With ωB97M-V//ωB97X-D3(BJ), we obtain for the gas-phase ion-pair formation e⁻ + Hf(EtCp)(NMe2)3 → Hf(NMe2)3⁺ + EtCp⁻ + e⁻ (remark: not checked against measurements) a thermochemical threshold at 0 K of 8.02 eV. With B2GP-PLYP-D3(BJ)//ωB97X-D3(BJ), we obtain for the gas-phase dissociative ionization e⁻ + TiF2(OH)2 → TiF2(OH)⁺ + OH + 2 e⁻ (remark: not checked against measurements) a thermochemical threshold at 0 K of 13.14 eV. With B2GP-PLYP-D3(BJ)//ωB97X-D3(BJ), we obtain for the gas-phase dissociative electron attachment e⁻ + TaCl3(NMe2) → TaCl2(NMe2) + Cl⁻ (remark: not checked against measurements; a ground state's spin is unsure) a thermochemical threshold at 0 K of 1.14 eV. Calculations on the gas-phase ion-pair formation e⁻ + nBuSH → nBu⁺ (rearranged) + SH⁻ + e⁻ (parent molecule: 1-butanethiol) with CCSD(T)//ωB97X-D3(BJ) (remark: not checked against measurements) yield a thermochemical threshold at 0 K of 8.01 eV. With ωB97M-V//ωB97X-D3(BJ), we obtain for Cl⁻ formation from gaseous CoHCl by electron-induced ion-pair dissociation, leaving CoH⁺ (remark: not checked against measurements) a thermochemical threshold at 0 K of 8.41 eV. Calculations on the gas-phase ion-pair formation e⁻ + P(SH)2 → P(SH)⁺ + SH⁻ + e⁻ with CCSD(T)//ωB97X-D3(BJ) (remark: not checked against measurements) yield a thermochemical threshold at 0 K of 8.71 eV. With B2GP-PLYP-D3(BJ)//ωB97X-D3(BJ), we obtain for the appearance of F⁺ from gaseous TaF(OH) under electron impact (co-products: Ta(OH) + 2 e⁻) (remark: not checked against measurements; a ground state's spin is unsure; spin-contaminated) a thermochemical threshold at 0 K of 24.12 eV. Calculations on the gas-phase dissociative ionization e⁻ + TiCl(NH2) → TiCl⁺ + NH2 + 2 e⁻ with r2SCAN-D4//ωB97X-D3(BJ) (remark: not checked against measurements) yield a thermochemical threshold at 0 K of 11.11 eV. With r2SCAN-D4//ωB97X-D3(BJ), we obtain for the gas-phase dissociative electron attachment e⁻ + MoBr2(CO)2 → MoBr2(CO)⁻ + CO (remark: not checked against measurements) a thermochemical threshold at 0 K of -0.43 eV. With r2SCAN-D4//ωB97X-D3(BJ), we obtain for the gas-phase dissociative electron attachment e⁻ + GeMe3Br → GeMe3 + Br⁻ (remark: not checked against measurements) a thermochemical threshold at 0 K of 0.53 eV. Calculations on the gas-phase dissociative ionization e⁻ + PCl2(OEt) → PCl2⁺ + OEt + 2 e⁻ with B2GP-PLYP-D3(BJ)//ωB97X-D3(BJ) (remark: not checked against measurements; a structure keeps a stray imaginary mode) yield a thermochemical threshold at 0 K of 12.33 eV. Calculations on the gas-phase ion-pair formation e⁻ + Ni(acac) → Ni⁺ + acac⁻ + e⁻ (acac: acetylacetonato) with PBE0-D3(BJ)//ωB97X-D3(BJ) (remark: not checked against measurements) yield a thermochemical threshold at 0 K of 9.05 eV. With B2GP-PLYP-D3(BJ)//ωB97X-D3(BJ), we obtain for the gas-phase dissociative ionization e⁻ + Cu(dmap) → Cu + dmap⁺ (rearranged) + 2 e⁻ (dmap: 1-dimethylamino-2-propoxo) (remark: not checked against measurements) a thermochemical threshold at 0 K of 7.91 eV. With B2GP-PLYP-D3(BJ)//ωB97X-D3(BJ), we obtain for F⁻ production by DEA to gas-phase GeF2(OH) with GeF(OH) as the neutral fragment (remark: not checked against measurements) a thermochemical threshold at 0 K of -0.41 eV. Calculations on the gas-phase dissociative electron attachment e⁻ + BiCl → Bi + Cl⁻ with B2GP-PLYP-D3(BJ)//ωB97X-D3(BJ) (remark: not checked against measurements) yield a thermochemical threshold at 0 K of -0.45 eV. Calculations on the gas-phase dissociative electron attachment e⁻ + MoO2Cl2 → MoOCl2 + O⁻ with CCSD(T)//ωB97X-D3(BJ) (remark: not checked against measurements; some of this molecule's thresholds have a large triples correction) yield a thermochemical threshold at 0 K of 4.78 eV. With ωB97M-V//ωB97X-D3(BJ), we obtain for the gas-phase dissociative ionization e⁻ + SnMe3(NSi2H6) → SnMe3⁺ + NSi2H6 + 2 e⁻ (remark: not checked against measurements) a thermochemical threshold at 0 K of 10.07 eV. With PBE0-D3(BJ)//ωB97X-D3(BJ), we obtain for the gas-phase dissociative electron attachment e⁻ + SbH3 → SbH2 + H⁻ (remark: not checked against measurements) a thermochemical threshold at 0 K of 2.13 eV. Calculations on gas-phase dissociative attachment (e + Sn(SiCl3)Cl3 → SiCl3 + SnCl3⁻) with PBE0-D3(BJ)//ωB97X-D3(BJ) (remark: not checked against measurements) yield a thermochemical threshold at 0 K of -1.47 eV. With r2SCAN-D4//ωB97X-D3(BJ), we obtain for the gas-phase dissociative ionization e⁻ + GeH3Ph → GeH3 + Ph⁺ + 2 e⁻ (remark: not checked against measurements) a thermochemical threshold at 0 K of 11.67 eV. With ωB97M-V//ωB97X-D3(BJ), we obtain for the gas-phase dissociative ionization e⁻ + Si(allyl)Cl3 → SiCl3 + allyl⁺ + 2 e⁻ (remark: not checked against measurements) a thermochemical threshold at 0 K of 11.38 eV. Calculations on the gas-phase dissociative electron attachment e⁻ + SiF4 → SiF3 + F⁻ with CCSD(T)//ωB97X-D3(BJ) (remark: not checked against measurements) yield a thermochemical threshold at 0 K of 3.75 eV. Calculations on the gas-phase DI channel e⁻ + OsF6 → 2e⁻ + OsF5⁺ + F with B2GP-PLYP-D3(BJ)//ωB97X-D3(BJ) (remark: not checked against measurements) yield a thermochemical threshold at 0 K of 14.50 eV. With B2GP-PLYP-D3(BJ)//ωB97X-D3(BJ), we obtain for the gas-phase dissociative electron attachment e⁻ + MoF3 → MoF2 + F⁻ (remark: not checked against measurements) a thermochemical threshold at 0 K of 2.07 eV.